Computed values

BiVO3F (space group P2_1/c) by HSE06 => calculated min. direct gap 3.39 eV, calculated E_g (with SOC) 3.28 eV
CsHgRhF6 (space group P312) by HSE06 => calculated min. direct gap 3.65 eV, calculated E_g (with SOC) 3.43 eV, calculated minimum vertical band gap in the presence of SOC 3.54 eV